{"compound": "Nb₂CrRu", "space_group": "P4/mmm", "method": "WC", "D(E) averaged from about 0.2 eV below to about 0.2 eV above E_F [states/eV per atom]": 0.469, "average v_F [10⁵ m/s]": 3.668}
{"compound": "Rh₃Ni", "space_group": "Pmmm", "system": "(110) face, 8.6-Å-thick slab", "method": "DFT-PBEsol", "D(E) averaged from about 0.2 eV below to about 0.2 eV above E_F [states/eV per atom]": 1.824}